First-principles data

Task: estimate the r2SCAN on HSE06 geometries result for interstitial O in ferroelectric orthorhombic hafnium dioxide (charge +1, spin 1/2, about C1 symmetry, nucleus: O with 3 Hf at 2.04 to 2.17 Å, 2.43 Å from the atom with the most spin) (remark: this charge is never the stable one; the electron may be partly the host's own).
Answer: e²qQ/h for ¹⁷O 1.10 MHz and local spin population from Voronoi analysis 0.069 electrons

Task: estimate the r2SCAN+rVV10 result for a freestanding anatase (I41/amd) TiO2 (101) slab with 4 cation layers ((2×1) cell, 2 H2O(ads)/39 Å² on each side) (remark: not checked against measurements; these methods wrongly put other TiO2 phases below rutile).
Answer: formation energy from bulk rutile (P42/mnm) and free H2O molecules at 0 K 0.2 meV per cation and total energy of the uncleaved crystal relative to that of bulk rutile (space group P42/mnm) -4.3 meV per cation

Task: estimate the transition-state theory on r2SCAN+rVV10 result for the reaction Mo(CO)6 → Mo(CO)5* + CO at a full inhibitor layer of bis(dimethylamino)dimethylsilane (bound by SiMe2(NMe2)2 + H* → SiC4H12N* + C2H7N; 1.8 per nm²) on OH-terminated amorphous Al2O3 (7.2 OH nm⁻²) (1.11 nm² slab cell, gas phase at 10 Pa) (remark: not checked against measurements; one patch of a glass that a learned potential made; the slab has a lower form; with estimated vibrations).
Answer: log10(r_net / s⁻¹) per site at 150 °C, competing reactions neglected -13.5, log10(r_net / s⁻¹) per site at 250 °C, competing reactions neglected -11.1 and log10(r_net / s⁻¹) per site at 350 °C, competing reactions neglected -9.4

Task: estimate the LAK with a full core hole on r2SCAN geometries result for an O atom (neighbours In at 2.04 Å (which has 6 O), In at 2.07 Å (6 O), In at 2.12 Å (6 O)) in In-Ga-O in the amorphous phase (In:Ga at. ratio 3:1) (defect-free quenched configuration #3, spectral broadening 1 eV, measured ZnO peak used as the energy calibration standard) (remark: not checked against measurements; a learned potential made the glass).
Answer: oxygen K-edge photoabsorption cross section at peak 1 of 2 0.94 Mb and X-ray absorption cross-section σ at the 2nd of 2 O K-edge peaks 0.70 Mb

Q: What does ωB97M(2)//PBE0-D3(BJ) give for the gas-phase reaction Al(C2H5)2(EtCp) → Al(cyclo[C(CH2CH2)CHCHCHCH])(C2H5) + C2H6 (remark: not checked against measurements)?
A: The Δ_rH(298 K) is 52.9 kJ mol⁻¹.

Q: What does r2SCAN+rVV10//rev-vdW-DF2 give for the reaction star-C4* → CCC* + C* on Co/Si-terminated CoSi(100) (star-C4: three bare carbon atoms around a fourth) (remark: not checked against measurements; the surface itself rearranges; the slab's lower magnetic state isn't used)?
A: The reaction energy with each species adsorbed separately is 0.16 eV.

Q: What does r2SCAN+rVV10 give for the reaction Mo(MeCp)(CO)2(NO) → O* + C8H7MoNO2* (Mo(MeCp)(CO)2(NO) = dicarbonyl(methylcyclopentadienyl)(nitrosyl)molybdenum) at a full inhibitor layer of butanethiol (bound by BuSH → C4H9S* + ½ H2; 5.6 per nm²), less one molecule per cell, on pristine TiN(100) (A = 1.78 nm² per cell) (remark: an unconfirmed saddle; the reference layer relaxed to a lower form)?
A: The d(N–O) of the reacting pair at the TS is 1.77 Å, the d(N–Ti) of the reacting pair at the TS is 1.84 Å and the d(O–Ti) of the reacting pair at the TS is 2.20 Å.

Task: estimate the HSE result for an interstitial Si atom in ZB indium(III) phosphide (net charge +2 e).
Answer: distance between Si and its 4 nearest P neighbours 2.45 Å, harmonic silicon–phosphorus stretch constant for the 4 closest phosphorus atoms 1.9 eV/Å², distance between Si and its 6 nearest In neighbours 3.14 Å and harmonic silicon–indium stretch constant for the 6 closest indium atoms 2.4 eV/Å²

Task: estimate the HSE result for interstitial Hf near the monoclinic HfO2(001)/amorphous SiO2 interface (1.1 Å inside a-SiO2 from interface 2, O coordination number 5 (q = +4) and 6 (q = -2)) (remark: one site in one model; includes a wider rearrangement of the stack; the defect moves or rebonds away from this site; this method missed its lab check).
Answer: (+2/0) charge transition level above the VBM of monoclinic HfO2 4.13 eV, thermodynamic transition level (+2/0) below the monoclinic HfO2 CBM 1.56 eV, ε(+2/0) − E_VBM, a-SiO2 4.74 eV, E_C − E_t (+2/0, a-SiO2) 2.74 eV, (0/-2) charge transition level above the VBM of monoclinic HfO2 5.63 eV and thermodynamic transition level (0/-2) below the monoclinic HfO2 CBM 0.05 eV

Q: What does scalar-relativistic Hartree-Fock give for an isolated pair of neutral Al and Zn atoms (lowest electronic state found, relative to the separate atoms) (remark: not checked against measurements)?
A: The interatomic potential energy U(r) at r = 0.5 Å is 770.1 eV, the interatomic potential energy U(r) at r = 0.6 Å is 450.9 eV, the interatomic potential energy U(r) at r = 0.7 Å is 271.7 eV, the interatomic potential energy U(r) at r = 0.8 Å is 159.7 eV, the interatomic potential energy U(r) at r = 0.9 Å is 96.13 eV and the interatomic potential energy U(r) at r = 1 Å is 60.31 eV.

Task: estimate the CCSD(T)//ωB97X-D3(BJ) result for the gas-phase ion-pair formation e⁻ + MoCl(NCMe) → Mo(NCMe)⁺ (rearranged) + Cl⁻ + e⁻ (NCMe: acetonitrile) (remark: not checked against measurements; a ground state's spin is unsure).
Answer: thermodynamic energy threshold E_thr at 0 K 6.60 eV

Task: estimate the r2SCAN on r2SCAN+rVV10 geometries result for an isolated slab with 5 metal-atom layers built from bulk ferroelectric Pca21 ZrO2 in the (111) orientation (polar axis: c, adsorbed H2O: 6 per face, cell area: 46 Å²) (remark: not checked against measurements; includes the effect of the field from its faces' net charge).
Answer: surface excess energy per unit area relative to the parent crystal and gaseous H2O at 0 K, averaged over both sides -0.655 J m-2 and ΔE vs. bulk m-phase (P21/c) and free H2O at 0 K -137.3 meV per cation

Q: What does HSE give for an interstitial As atom in h-boron nitride (P6_3/mmc)?
A: The minimum As–N interatomic distance in charge state +3 is 1.98 Å, the minimum As–N interatomic distance in charge state +2 is 2.03 Å, the minimum As–N interatomic distance in charge state +1 is 2.22 Å, the minimum As–N interatomic distance in charge state 0 is 2.04 Å, the minimum As–N interatomic distance in charge state -1 is 2.01 Å and the minimum As–B interatomic distance in charge state -2 is 2.07 Å.

Task: estimate the HSE06 on r2SCAN geometries result for an O atom (bonded to 3 In; 2.70 Å from the defect) at an O vacancy holding two H (charge 0; as two H on metals; the missing O was bonded to 3 In and 1 Zn; nearest metals In at 2.1 Å, Zn at 2.3 Å, In at 2.5 Å, In at 2.6 Å and Zn at 3.4 Å) in amorphous oxide with a metal composition of In:Ga:Zn = 1:1:2 (remark: such values missed their lab check; a learned potential made the glass; includes a lasting rearrangement of the glass).
Answer: ¹⁷O NMR quadrupolar coupling parameter C_Q 2.52 MHz

Task: estimate the scalar-relativistic LDA result for a single gas-phase pair of neutral Pd and In atoms (lowest-energy spin-unrestricted solution found) (remark: unlike r2SCAN's).
Answer: N_α − N_β at R = 0.35 Å 3, N_α − N_β at R = 0.45 Å 1 and N_α − N_β at R = 1.2 Å 1

Q: What does B2GP-PLYP-D3(BJ)//ωB97X-D3(BJ) give for the gas-phase dissociative ionization e⁻ + IrCp(C2Me2)(CO) → IrCp(C2Me2) + CO⁺ + 2 e⁻ (C2Me2: 2-butyne) (remark: not checked against measurements)?
A: The thermodynamic energy threshold E_thr at 0 K is 15.29 eV.

Q: What does r2SCAN ΔSCF on r2SCAN+rVV10 geometries give for an O atom (in CO; bonded to C) of the adsorbed product of the step CoCp(CO)2 → Co(C5H5)(CO)* + CO* on clean (111) surface of iridium (surface coverage 0.98 nm⁻²) (remark: its lab check passed, but had no case like this; the product may have lower forms)?
A: The O 1s XPS peak position on a Fermi-referenced binding-energy scale calibrated with one measured line is 530.14 eV.

Q: What does LAK on r2SCAN geometries give for an In atom (bonded to 5 O; to 6 O without the defect; 2.99 Å from the defect) at interstitial H (charge -1; as a hydroxyl; nearest metals Ga at 2.3 Å, In at 2.5 Å, In at 2.5 Å, In at 2.8 Å and Ga at 2.9 Å) in amorphous In-Ga-Zn oxide (In:Ga:Zn = 3:1:1) (remark: such values missed their lab check, which had only other elements; a learned potential made the glass; it may ionize in a larger cell; metals trap two of the electrons, and in HSE06 such forms are almost never as stable as charge +1; includes a lasting rearrangement of the glass)?
A: The QCC C_Q for In-115 is 294 MHz.

Q: What does LAK on r2SCAN geometries give for an O atom (bonded to 2 Ga and 1 Zn; to 2 Ga and 2 Zn without the defect; 2.44 Å from the defect) at an O vacancy holding two H (charge +2; as one H on metal and a hydroxyl; the missing O was bonded to 2 Ga and 1 Zn; nearest metals Ga at 1.7 Å, Ga at 1.9 Å, In at 4.0 Å, Ga at 4.0 Å and Zn at 4.2 Å) in InGaZnO4 (amorphous, low density, 5.24 g/cm³) (remark: such values missed their lab check; a learned potential made the glass; the sign means little, as η is near 1)?
A: The ¹⁷O NMR quadrupolar coupling parameter C_Q is -4.07 MHz.

Q: What does LAK + defect scattering theory give for a Cl substitutional on Co in cobalt disilicide (CoSi2) (Fm-3m) (remark: not checked against measurements)?
A: The residual resistivity per atomic percent in the dilute limit is 16.1 μΩ cm per at.%.

Q: What does r²SCAN give for O interstitial at the asymmetric Σ17 (1 -5 5)/(-7 -1 1) grain boundary in bcc Mo (misorientation 61.9°) (rank 38 among 60 sites, lowest MLIP energy first, solute density 0.71 nm⁻²) (remark: not checked against measurements; may depend on the cell's size)?
A: The ΔE_seg (reference: solute at its most stable site in bulk Mo, negative = favourable) is -0.76 eV.

Q: What does harmonic transition-state theory on RPBE//rev-vdW-DF2 give for dissociation of adsorbed AlH(CH3)2 into Al(CH3)2* and H* on Al-terminated Al3Ti(110)?
A: The base-10 logarithm of the forward reaction rate constant in s⁻¹ at 200 °C is 10.0, the base-10 logarithm of the forward reaction rate constant in s⁻¹ at 300 °C is 10.6, the base-10 logarithm of the forward reaction rate constant in s⁻¹ at 400 °C is 11.1, the base-10 logarithm of the per-site reverse rate constant in s⁻¹ at 300 °C and unit coverages is 10.4 and the log10 of the reactive sticking probability at 300 °C is -0.8.

Task: estimate the HSE result for substitutional nitrogen on the oxygen site in an orthorhombic Hf0.5Zr0.5O2 capacitor with TiN(111) top and bottom electrodes (in o-Hf0.5Zr0.5O2, 8.8 Å from the electrode surface plane at interface 2, 2 Hf + 1 Zr site coordination, areal density 6.3×10¹³ cm⁻²) (remark: one site in one model; run without spin).
Answer: ΔN_Bader of the electrode due to the defect (positive for electrons gained) -0.08, shortest bond distance from the N atom, to a neighboring Zr 2.04 Å and Q_Bader(N) -1.74 e

Task: estimate the r²SCAN result for fcc Cu(110) with a flat, clean surface (108 Å² surface cell) (remark: not checked against measurements).
Answer: k∥-conserving fraction of electron reflection 1 and probability of electron reflection into another band 0.00